Computed values

rearranged F-bearing amorphous Al<sub>2</sub>O<sub>3</sub> surface in which 5.4 O atoms per nm² have each been replaced by 2 F, reaction O(surface) + 2 HF(g) → 2 F(surface) + H2O(g), 1.11 nm² cell by r2SCAN+rVV10 (remark: not checked against measurements; a rebuilt layer, which a real surface needn't reach; one patch of a glass that a learned potential made) -> mean reaction energy (from zero up to this coverage) -1.59 eV, mean reaction energy (from 3.6 per nm² up to this coverage) -1.53 eV
Si(110) with top-site H termination (one H per top Si atom) and 2.4 Br per nm² substituted for H, reaction H(surface) + HBr(g) → Br(surface) + H2(g), 1.25 nm² cell by RPBE//r2SCAN+rVV10 (remark: r2SCAN+rVV10 missed its lab check on metals) -> mean reaction energy (from zero up to this coverage) -0.56 eV, mean reaction energy (from 0.8 per nm² up to this coverage) -0.55 eV
initially clean Cu(100) after adsorption of 7.9 Br atoms per nm², reaction Br(g) → Br(surface), 1.01 nm² cell by RPBE//r2SCAN+rVV10 (remark: r2SCAN+rVV10 missed its lab check) -> mean reaction energy (from zero up to this coverage) -2.38 eV
(101) surface of anatase TiO<sub>2</sub>, initially clean, following adsorption of 3.4 HF nm⁻², reaction HF(g) → HF(surface, split or whole), 1.16 nm² cell by RPBE//r2SCAN+rVV10 (remark: not checked against measurements; a rebuilt layer, which a real surface needn't reach) -> mean reaction energy (from zero up to this coverage) -0.78 eV, mean reaction energy (from 2.6 per nm² up to this coverage) -0.89 eV